Simulation summary

Task: estimate the r²SCAN result for an O atom (bonded to 1 In, 1 Ga and 2 Zn; 2.55 Å from the defect) at an O vacancy (charge 0; the missing O was bonded to 1 In, 1 Ga and 2 Zn; nearest metals Ga at 1.5 Å, In at 1.9 Å, Zn at 2.4 Å, Zn at 2.5 Å and Zn at 3.6 Å) in amorphous InGaZnO4 of low density (5.24 g/cm³) (remark: not checked against measurements; a learned potential made the glass; with the core hole its sign may differ).
Answer: O 1s XPS binding energy shift (initial-state approximation) referenced to the mean of all O sites in the defect-free film 0.44 eV and change in the atom's initial-state O 1s binding energy on introducing the defect 0.22 eV

Q: What does r²SCAN give for an O atom (bonded to 1 In, 1 Ga and 1 Zn; 2.75 Å from the defect) at an O vacancy holding two H (charge +2; as one H on metal and a hydroxyl; the missing O was bonded to 2 Ga and 1 Zn; nearest metals Ga at 1.8 Å, Ga at 1.9 Å, Zn at 2.1 Å, Ga at 2.5 Å and Ga at 3.7 Å) in amorphous 2:1:1 indium-gallium-zinc oxide (remark: not checked against measurements; a learned potential made the glass; without the cell's charged background, about 0.2 eV higher per unit of positive charge; with the core hole its sign may differ)?
A: The O 1s XPS binding energy shift (initial-state approximation) referenced to the mean of all O sites in the defect-free film is 0.01 eV and the change in the atom's initial-state O 1s binding energy on introducing the defect is 0.04 eV.

Q: What does r²SCAN give for an O atom (bonded to 2 In and 1 Ga; 3.18 Å from the defect) at an O vacancy (charge +2; the missing O was bonded to 1 In, 1 Ga and 2 Zn; nearest metals Zn at 2.0 Å, Zn at 2.3 Å, In at 2.6 Å, Ga at 2.9 Å and Ga at 3.2 Å) in amorphous 5:1:3 indium-gallium-zinc oxide (remark: not checked against measurements; a learned potential made the glass; includes a lasting rearrangement of the glass; without the cell's charged background, about 0.2 eV higher per unit of positive charge; with the core hole its sign may differ)?
A: The O 1s XPS binding energy shift (initial-state approximation) referenced to the mean of all O sites in the defect-free film is -0.54 eV and the change in the atom's initial-state O 1s binding energy on introducing the defect is -0.30 eV.

Task: estimate the r²SCAN result for an O atom (bonded to 4 In; 2.88 Å from the defect) at an O vacancy holding one H (charge +1; as H on metal; the missing O was bonded to 3 In and 1 Ga; nearest metals Ga at 1.8 Å, In at 2.3 Å, In at 2.4 Å, In at 2.8 Å and In at 3.7 Å) in amorphous indium gallium oxide with an atomic In:Ga ratio of 3:1 (remark: not checked against measurements; a learned potential made the glass; without the cell's charged background, about 0.2 eV higher per unit of positive charge; with the core hole its sign may differ).
Answer: O 1s XPS binding energy shift (initial-state approximation) referenced to the mean of all O sites in the defect-free film 0.20 eV and change in the atom's initial-state O 1s binding energy on introducing the defect 0.15 eV

Task: estimate the r²SCAN result for an O atom (bonded to 1 In and 2 Ga; to 2 In and 2 Ga without the defect; 3.82 Å from the defect) at an O vacancy holding two H (charge +2; as one H on metal and a hydroxyl; the missing O was bonded to 4 In; nearest metals In at 2.1 Å, In at 2.2 Å, In at 2.3 Å, In at 2.6 Å and In at 3.6 Å) in amorphous indium gallium oxide with an atomic In:Ga ratio of 2:1 (remark: not checked against measurements; a learned potential made the glass; without the cell's charged background, about 0.2 eV higher per unit of positive charge; with the core hole its sign may differ).
Answer: O 1s XPS binding energy shift (initial-state approximation) referenced to the mean of all O sites in the defect-free film -0.42 eV and change in the atom's initial-state O 1s binding energy on introducing the defect 0.09 eV

Q: What does r²SCAN give for an O atom (bonded to 2 In and 1 Ga; 2.96 Å from the defect) at interstitial H (charge -1; as H on metal; nearest metals In at 1.8 Å, In at 2.1 Å, Zn at 2.2 Å, Zn at 2.8 Å and Ga at 3.0 Å) in amorphous In-Ga-Zn oxide (In:Ga:Zn = 4:1:1) (remark: not checked against measurements; a learned potential made the glass; the structure isn't a minimum in HSE06; usually not the lowest form at this charge; without the cell's charged background, about 0.2 eV higher per unit of positive charge; with the core hole its sign may differ)?
A: The O 1s XPS binding energy shift (initial-state approximation) referenced to the mean of all O sites in the defect-free film is 0.33 eV and the change in the atom's initial-state O 1s binding energy on introducing the defect is 0.07 eV.

Task: estimate the r²SCAN result for an O atom (bonded to 2 In and 1 Zn; 3.03 Å from the defect) at an O vacancy (charge 0; the missing O was bonded to 1 In, 1 Ga and 1 Zn; nearest metals Ga at 1.6 Å, Zn at 1.7 Å, In at 2.3 Å, In at 3.0 Å and Zn at 3.1 Å) in amorphous 4:2:3 indium-gallium-zinc oxide (remark: not checked against measurements; a learned potential made the glass; with the core hole its sign may differ).
Answer: O 1s XPS binding energy shift (initial-state approximation) referenced to the mean of all O sites in the defect-free film -0.11 eV and change in the atom's initial-state O 1s binding energy on introducing the defect 0.09 eV

Task: estimate the r²SCAN result for an O atom (bonded to 1 In, 1 Ga and 1 Zn; 3.67 Å from the defect) at an O vacancy (charge 0; the missing O was bonded to 1 In, 1 Ga and 1 Zn; nearest metals Ga at 1.7 Å, In at 1.8 Å, Zn at 2.5 Å, Zn at 3.3 Å and Zn at 3.5 Å) in amorphous In-Ga-Zn oxide (In:Ga:Zn = 1:3:6) (remark: not checked against measurements; a learned potential made the glass; with the core hole its sign may differ).
Answer: O 1s XPS binding energy shift (initial-state approximation) referenced to the mean of all O sites in the defect-free film -0.25 eV and change in the atom's initial-state O 1s binding energy on introducing the defect 0.00 eV

Task: estimate the r²SCAN result for an O atom (bonded to 3 Ga; 2.62 Å from the defect) at an O vacancy (charge 0; the missing O was bonded to 4 Ga; nearest metals Ga at 1.3 Å, Ga at 1.6 Å, Ga at 2.3 Å, Ga at 2.3 Å and Ga at 3.4 Å) in amorphous indium gallium oxide with an atomic In:Ga ratio of 1:5 (remark: not checked against measurements; a learned potential made the glass; with the core hole its sign may differ).
Answer: O 1s XPS binding energy shift (initial-state approximation) referenced to the mean of all O sites in the defect-free film -0.25 eV and change in the atom's initial-state O 1s binding energy on introducing the defect 0.45 eV

Task: estimate the r²SCAN result for an O atom (bonded to 3 In; to 4 In without the defect; 3.26 Å from the defect) at interstitial H (charge -1; as a hydroxyl; nearest metals In at 2.5 Å, In at 2.8 Å, In at 2.8 Å, Ga at 2.8 Å and Zn at 2.9 Å) in amorphous 10:1:1 indium-gallium-zinc oxide (remark: not checked against measurements; a learned potential made the glass; it may ionize in a larger cell; metals trap two of the electrons, and in HSE06 such forms are almost never as stable as charge +1; includes a lasting rearrangement of the glass; without the cell's charged background, about 0.2 eV higher per unit of positive charge; with the core hole its sign may differ).
Answer: O 1s XPS binding energy shift (initial-state approximation) referenced to the mean of all O sites in the defect-free film -0.13 eV and change in the atom's initial-state O 1s binding energy on introducing the defect -0.64 eV

Task: estimate the r²SCAN result for an O atom (bonded to 1 Ga and 2 Zn; 2.65 Å from the defect) at interstitial H (charge -1; as H on metal; nearest metals Ga at 1.6 Å, Ga at 2.1 Å, Ga at 2.9 Å, Zn at 3.1 Å and Zn at 3.2 Å) in amorphous Ga-Zn oxide (Ga:Zn = 2:1) (remark: not checked against measurements; a learned potential made the glass; usually not the lowest form at this charge; includes a lasting rearrangement of the glass; without the cell's charged background, about 0.2 eV higher per unit of positive charge; with the core hole its sign may differ).
Answer: O 1s XPS binding energy shift (initial-state approximation) referenced to the mean of all O sites in the defect-free film -0.74 eV and change in the atom's initial-state O 1s binding energy on introducing the defect -0.30 eV

Task: estimate the r²SCAN result for an O atom (of a hydroxyl; neighbours In at 2.25 Å (which has 6 O), In at 2.25 Å (6 O), In at 2.45 Å (5 O); H at 0.987 Å; 0.99 Å from the defect) at an O vacancy holding two H (charge +2; as one H on metal and a hydroxyl; the missing O was bonded to 3 In; nearest metals In at 2.1 Å, In at 2.1 Å, In at 2.3 Å, In at 3.4 Å and In at 3.6 Å) in amorphous indium zinc oxide with an atomic In:Zn ratio of 5:1 (remark: not checked against measurements; a learned potential made the glass; includes a lasting rearrangement of the glass; without the cell's charged background, about 0.2 eV higher per unit of positive charge; with the core hole its sign may differ).
Answer: O 1s XPS binding energy shift (initial-state approximation) referenced to the mean of all O sites in the defect-free film 0.55 eV and change in the atom's initial-state O 1s binding energy on introducing the defect 0.47 eV

Q: What does r²SCAN give for an O atom (bonded to 1 In and 3 Zn; 3.16 Å from the defect) at interstitial H (charge +1; as a hydroxyl; nearest metals Zn at 2.5 Å, Zn at 2.5 Å, Zn at 2.5 Å, Zn at 2.6 Å and Zn at 2.7 Å) in amorphous indium zinc oxide with an atomic In:Zn ratio of 1:5 (remark: not checked against measurements; a learned potential made the glass; without the cell's charged background, about 0.2 eV higher per unit of positive charge; with the core hole its sign may differ)?
A: The O 1s XPS binding energy shift (initial-state approximation) referenced to the mean of all O sites in the defect-free film is 0.24 eV and the change in the atom's initial-state O 1s binding energy on introducing the defect is 0.10 eV.

Q: What does r²SCAN give for an O atom (bonded to 2 In and 1 Zn; 2.83 Å from the defect) at interstitial H (charge -1; as H on metal; nearest metals In at 2.0 Å, In at 2.0 Å, Zn at 2.8 Å, In at 2.9 Å and In at 3.8 Å) in amorphous indium zinc oxide with an atomic In:Zn ratio of 1:1 (remark: not checked against measurements; a learned potential made the glass; usually not the lowest form at this charge; without the cell's charged background, about 0.2 eV higher per unit of positive charge; with the core hole its sign may differ)?
A: The O 1s XPS binding energy shift (initial-state approximation) referenced to the mean of all O sites in the defect-free film is -0.22 eV and the change in the atom's initial-state O 1s binding energy on introducing the defect is -0.30 eV.

Task: estimate the r²SCAN result for an O atom (bonded to 2 In and 1 Ga; 2.58 Å from the defect) at interstitial H (charge +1; as a hydroxyl; nearest metals Ga at 2.4 Å, Ga at 2.5 Å, In at 2.5 Å, In at 2.6 Å and Ga at 3.1 Å) in amorphous indium gallium oxide with an atomic In:Ga ratio of 1:1 (remark: not checked against measurements; a learned potential made the glass; without the cell's charged background, about 0.2 eV higher per unit of positive charge; with the core hole its sign may differ).
Answer: O 1s XPS binding energy shift (initial-state approximation) referenced to the mean of all O sites in the defect-free film -0.08 eV and change in the atom's initial-state O 1s binding energy on introducing the defect 0.09 eV

Task: estimate the r²SCAN result for an O atom (bonded to 2 Ga; 3.70 Å from the defect) at an O vacancy (charge +2; the missing O was bonded to 1 Ga and 2 Zn; nearest metals Ga at 2.3 Å, Zn at 2.9 Å, Ga at 2.9 Å, Zn at 2.9 Å and Ga at 3.3 Å) in amorphous gallium zinc oxide with an atomic Ga:Zn ratio of 5:1 (remark: not checked against measurements; a learned potential made the glass; without the cell's charged background, about 0.2 eV higher per unit of positive charge; with the core hole its sign may differ).
Answer: O 1s XPS binding energy shift (initial-state approximation) referenced to the mean of all O sites in the defect-free film -1.08 eV and change in the atom's initial-state O 1s binding energy on introducing the defect -0.01 eV

Q: What does r²SCAN give for an O atom (bonded to 2 In and 2 Zn; 2.94 Å from the defect) at an O vacancy (charge +2; the missing O was bonded to 3 In and 1 Zn; nearest metals Zn at 1.7 Å, In at 2.6 Å, In at 2.7 Å, In at 2.8 Å and Zn at 3.2 Å) in amorphous In-Zn oxide (In:Zn = 1:3) (remark: not checked against measurements; a learned potential made the glass; includes a lasting rearrangement of the glass; without the cell's charged background, about 0.2 eV higher per unit of positive charge; with the core hole its sign may differ)?
A: The O 1s XPS binding energy shift (initial-state approximation) referenced to the mean of all O sites in the defect-free film is -0.10 eV and the change in the atom's initial-state O 1s binding energy on introducing the defect is 0.19 eV.

Task: estimate the r²SCAN result for an O atom (bonded to 1 In and 3 Zn; 3.35 Å from the defect) at an O vacancy holding one H (charge -1; as H on metal; the missing O was bonded to 1 Ga and 3 Zn; nearest metals Ga at 1.7 Å, Zn at 2.0 Å, Zn at 2.5 Å, Zn at 2.6 Å and Zn at 3.3 Å) in amorphous 1:1:4 indium-gallium-zinc oxide (remark: not checked against measurements; a learned potential made the glass; it may ionize in a larger cell; metals trap two of the electrons, and in HSE06 such forms are almost never as stable as charge +1; includes a lasting rearrangement of the glass; without the cell's charged background, about 0.2 eV higher per unit of positive charge; with the core hole its sign may differ).
Answer: O 1s XPS binding energy shift (initial-state approximation) referenced to the mean of all O sites in the defect-free film -0.78 eV and change in the atom's initial-state O 1s binding energy on introducing the defect -0.46 eV

Task: estimate the r²SCAN result for an O atom (neighbours Ga at 1.78 Å (which has 4 O), In at 2.06 Å (5 O); 2.62 Å from the defect) at interstitial H (charge -1; as H on metal; nearest metals In at 1.8 Å, In at 1.9 Å, Ga at 2.7 Å, Ga at 3.2 Å and In at 3.4 Å) in amorphous 2:2:1 indium-gallium-zinc oxide (remark: not checked against measurements; a learned potential made the glass; usually not the lowest form at this charge; without the cell's charged background, about 0.2 eV higher per unit of positive charge; with the core hole its sign may differ).
Answer: O 1s XPS binding energy shift (initial-state approximation) referenced to the mean of all O sites in the defect-free film -0.72 eV and change in the atom's initial-state O 1s binding energy on introducing the defect -0.84 eV

Task: estimate the r²SCAN result for an O atom (bonded to 2 In and 2 Ga; 2.80 Å from the defect) at interstitial H (charge +1; as a hydroxyl; nearest metals Ga at 2.4 Å, Ga at 2.5 Å, In at 2.6 Å, In at 2.9 Å and In at 3.1 Å) in amorphous In-Ga oxide (In:Ga = 1:2) (remark: not checked against measurements; a learned potential made the glass; without the cell's charged background, about 0.2 eV higher per unit of positive charge; with the core hole its sign may differ).
Answer: O 1s XPS binding energy shift (initial-state approximation) referenced to the mean of all O sites in the defect-free film -0.13 eV and change in the atom's initial-state O 1s binding energy on introducing the defect -0.15 eV

Task: estimate the r²SCAN result for an O atom (bonded to 2 In and 2 Zn; 3.68 Å from the defect) at an O vacancy (charge +2; the missing O was bonded to 1 In and 3 Zn; nearest metals Zn at 2.0 Å, Zn at 2.2 Å, In at 2.4 Å, Zn at 2.7 Å and Zn at 3.3 Å) in amorphous indium zinc oxide with an atomic In:Zn ratio of 1:2 (remark: not checked against measurements; a learned potential made the glass; includes a lasting rearrangement of the glass; without the cell's charged background, about 0.2 eV higher per unit of positive charge; with the core hole its sign may differ).
Answer: O 1s XPS binding energy shift (initial-state approximation) referenced to the mean of all O sites in the defect-free film -0.04 eV and change in the atom's initial-state O 1s binding energy on introducing the defect -0.01 eV

Q: What does r²SCAN give for an O atom (bonded to 2 In and 2 Zn; 3.57 Å from the defect) at interstitial H (charge +1; as a hydroxyl; nearest metals In at 2.5 Å, In at 2.7 Å, In at 2.7 Å, Zn at 2.8 Å and Zn at 3.0 Å) in amorphous In-Ga-Zn oxide (In:Ga:Zn = 5:1:6) (remark: not checked against measurements; a learned potential made the glass; without the cell's charged background, about 0.2 eV higher per unit of positive charge; with the core hole its sign may differ)?
A: The O 1s XPS binding energy shift (initial-state approximation) referenced to the mean of all O sites in the defect-free film is -0.23 eV and the change in the atom's initial-state O 1s binding energy on introducing the defect is 0.02 eV.

Q: What does r²SCAN give for an O atom (bonded to 2 In and 1 Ga; 2.97 Å from the defect) at an O vacancy holding two H (charge +2; as one H on metal and a hydroxyl; the missing O was bonded to 1 In and 3 Zn; nearest metals In at 2.0 Å, Zn at 2.1 Å, Zn at 2.3 Å, Zn at 2.8 Å and Zn at 3.1 Å) in amorphous 3:1:1 indium-gallium-zinc oxide (remark: not checked against measurements; a learned potential made the glass; without the cell's charged background, about 0.2 eV higher per unit of positive charge; with the core hole its sign may differ)?
A: The O 1s XPS binding energy shift (initial-state approximation) referenced to the mean of all O sites in the defect-free film is -0.54 eV and the change in the atom's initial-state O 1s binding energy on introducing the defect is 0.02 eV.

Task: estimate the r²SCAN result for an O atom (bonded to 3 Zn; 3.23 Å from the defect) at an O vacancy (charge 0; the missing O was bonded to 1 Ga and 2 Zn; nearest metals Ga at 1.5 Å, Zn at 1.6 Å, Zn at 2.0 Å, Ga at 3.1 Å and Zn at 3.6 Å) in amorphous gallium zinc oxide with an atomic Ga:Zn ratio of 1:2 (remark: not checked against measurements; a learned potential made the glass; with the core hole its sign may differ).
Answer: O 1s XPS binding energy shift (initial-state approximation) referenced to the mean of all O sites in the defect-free film -0.69 eV and change in the atom's initial-state O 1s binding energy on introducing the defect -0.05 eV